DFT results

* Y2TeO6 [R-3], (10-11)-oriented surface, 14.7 Å slab: HSE06@PBE theoretical band-gap energy 4.73 eV
* anti-CdCl2-type cesium oxide [R-3m], (11-20)-oriented surface, 10.3 Å slab: PBEsol theoretical band-gap energy 0.83 eV [expt.: Cs2O (R-3m): band gap = 2.0 eV (n-type)]
* lanthanum lutetium oxide [P3m1]: PBE+D3 theoretical band-gap energy 4.11 eV [expt.: LaLuO3 (perovskite, Pnma): optical gap = 5.6 eV]
* InAlPAs [R3m], (11-20)-oriented surface, 8.2 Å slab: HSE06 theoretical band-gap energy 2.00 eV